DFT results

Crystal & Case & Theory & Remark & Result \\
\hline
a-InGaZnO (In:Ga:Zn = 1:3:6) & Zn atom (bonded to 4 O; 2.52 Å from the defect) at interstitial H (charge +1; as a hydroxyl; nearest metals Zn at 2.5 Å, Ga at 2.7 Å, In at 2.8 Å, Zn at 3.0 Å and Zn at 3.1 Å) & HSE06 on r2SCAN geometries & such values missed their lab check; a learned potential made the glass & ⁶⁷Zn C_Q -23.8 MHz \\
a-InGaZnO (In:Ga:Zn = 5:1:6) & Zn atom (bonded to 4 O; 3.58 Å from the defect) at an O vacancy (charge +2; the missing O was bonded to 2 In and 2 Zn; nearest metals Zn at 2.1 Å, In at 2.2 Å, In at 2.6 Å, Zn at 2.8 Å and Zn at 3.1 Å) & r²SCAN & such values missed their lab check; a learned potential made the glass & ⁶⁷Zn C_Q 16.5 MHz; asymmetry parameter η of the electric field gradient tensor 0.84 \\
amorphous ternary oxide containing gallium and zinc in a mole ratio of 1 to 5 & Zn atom (bonded to 4 O at 1.89 to 2.05 Å), quenched, defect-free, sample ID 3 & LAK on r2SCAN geometries & such values missed their lab check; a learned potential made the glass & ⁶⁷Zn C_Q -16.4 MHz \\
amorphous ternary oxide containing indium and zinc in a mole ratio of 1 to 5 & Zn atom (bonded to 5 O; to 4 O without the defect; 2.41 Å from the defect) at interstitial H (charge -1; as a hydroxyl; nearest metals Zn at 2.4 Å, Zn at 2.4 Å, Zn at 2.7 Å, Zn at 2.7 Å and Zn at 3.0 Å) & HSE06 on r2SCAN geometries & such values missed their lab check; a learned potential made the glass; it may ionize in a larger cell; metals trap two of the electrons, and in HSE06 such forms are almost never as stable as charge +1; includes a lasting rearrangement of the glass & ⁶⁷Zn C_Q -7.6 MHz \\
amorphous ternary oxide containing gallium and zinc in a mole ratio of 1 to 2 & Zn atom (bonded to 4 O; 3.70 Å from the defect) at an O vacancy holding one H (charge -1; as H on metal; the missing O was bonded to 4 Zn; nearest metals Zn at 1.7 Å, Zn at 2.0 Å, Zn at 2.3 Å, Zn at 2.7 Å and Zn at 3.3 Å) & LAK on r2SCAN geometries & such values missed their lab check; a learned potential made the glass; it may ionize in a larger cell; metals trap two of the electrons, and in HSE06 such forms are almost never as stable as charge +1; includes a lasting rearrangement of the glass & ⁶⁷Zn C_Q 29.4 MHz \\
amorphous ternary oxide containing gallium and zinc in a mole ratio of 1 to 1 & Zn atom (bonded to 4 O; 3.50 Å from the defect) at an O vacancy holding one H (charge -1; as H on metal; the missing O was bonded to 2 Ga and 1 Zn; nearest metals Ga at 1.2 Å, Ga at 1.8 Å, Zn at 2.1 Å, Ga at 3.4 Å and Ga at 3.7 Å) & r²SCAN & such values missed their lab check; a learned potential made the glass; metals trap two of the electrons & ⁶⁷Zn C_Q 18.7 MHz; asymmetry parameter η of the electric field gradient tensor 0.32 \\
a-InGaZnO (In:Ga:Zn = 2:1:1) & Zn atom (bonded to 4 O at 1.87 to 2.07 Å), quenched, defect-free, sample ID 8 & r2SCAN with semicore states & such values missed their lab check; a learned potential made the glass & ⁶⁷Zn C_Q -30.0 MHz \\
a-InGaZnO (In:Ga:Zn = 5:1:3) & Zn atom (bonded to 4 O; 2.50 Å from the defect) at an O vacancy with one H 2.5 Å away (charge -1; as H on metal; the missing O was bonded to 3 In and 1 Zn; the metals nearest to the vacant site are In at 1.6 Å, In at 1.8 Å, Zn at 2.7 Å, In at 2.7 Å and In at 3.3 Å) & HSE06 on r2SCAN geometries & such values missed their lab check; a learned potential made the glass; metals trap two of the electrons, and in HSE06 such forms are almost never as stable as charge +1 & ⁶⁷Zn C_Q -37.7 MHz \\